VW₂MoS₈ (P3m1) (on the lattice of TaW2MoS8) was studied in PBE, where its magnetic moment equals 0.07 Bohr magnetons per atom.
Within AM05, Tl₂LiFeF₆ (P3̄m1) is found to have a magnetic moment of 0.50 Bohr magnetons per atom.
BaSrRu2O6 (Fm-3m) was studied in HSE06, where its magnetic moment equals 0.43 Bohr magnetons per atom.
Within PBE, Mn₃Co (P4/mmm) (+3% biaxial strain in the (001) plane) (remark: doubtful) is found to have a magnetic moment of 1.46 Bohr magnetons per atom.
Ba₂SiMnS₆ (P3̄m1) was studied in PBEsol, where its magnetic moment equals 0.30 Bohr magnetons per atom.
Within PBEsol, Rb2MoCl6 (Fm-3m) is found to have a magnetic moment of 0.22 Bohr magnetons per atom.
Experiment gives Ni3Fe (Pm-3m) a saturation moment per atom of 1.2 μB (Cu3Au type, 0 K, ordered state). Within PBE, L12 Ni₃Fe is found to have a magnetic moment of 1.20 Bohr magnetons per atom.
Fe2CoPdB4 (Pm) was studied in PBEsol, where its magnetic moment equals 0.14 Bohr magnetons per atom.
Within PBEsol, Li4CoCuIn2 (R3m) (-0.75% biaxial strain in the (11-20) plane) is found to have a magnetic moment of 0.03 Bohr magnetons per atom.
Within PBEsol, VO₂ (vanadium(IV) oxide) (Imma) (spins ferromagnetic) is found to have a magnetic moment of 0.33 Bohr magnetons per atom.
Within PBEsol, LiMnBi₂ (P4/nmm) (remark: not the ground state) is found to have a magnetic moment of 0.83 Bohr magnetons per atom.
EuCu₃Al₇ (R3̄c) was studied in PBE+U, where its magnetic moment equals 0.66 Bohr magnetons per atom.
ordered VTa₀.₅Nb₀.₅O₄ (Imm2) (-1.6% uniaxial strain along [010]) was studied in PBE, where its magnetic moment equals 0.33 Bohr magnetons per atom.
Within SCAN, Ru₂CoNi (P6̄m2) is found to have a magnetic moment of 0.23 Bohr magnetons per atom.
MoVTe₄ (P6̄m2) (+1.5% biaxial strain in the (0001) plane) was studied in PBEsol, where its magnetic moment equals 0.14 Bohr magnetons per atom.
Within PBE, RuCo₅ (P3̄m1) (-3.6% biaxial strain in the (0001) plane) is found to have a magnetic moment of 1.27 Bohr magnetons per atom.
Within rev-vdW-DF2, VPtSe₂Te₂ (P3m1) (on the lattice of TaPtSe2Te2) is found to have a magnetic moment of 0.20 Bohr magnetons per atom.
Within r2SCAN+rVV10, MoVS₄ (P6̄m2) is found to have a magnetic moment of 0.16 Bohr magnetons per atom.
Within PBE, Fe₂Ni₂SiP (Pmc2₁) is found to have a magnetic moment of 0.46 Bohr magnetons per atom.
TiVO4 (Pc) (+0.75% biaxial strain in the (001) plane) was studied in PBE, where its magnetic moment equals 0.17 Bohr magnetons per atom.
Within PBE+U, BaCoPO₅ (C2) is found to have a magnetic moment of 0.17 Bohr magnetons per atom.
Li₄NbFe₃O₈ (C2/m) was studied in PBE+U, where its magnetic moment equals 0.19 Bohr magnetons per atom.
Within PBE, Hf2TiVO8 (P-42m) is found to have a magnetic moment of 0.08 Bohr magnetons per atom.
Within PBE, Ta₃VC₄ (C2/m) (on the lattice of Ta3NbC4) is found to have a magnetic moment of 0.03 Bohr magnetons per atom.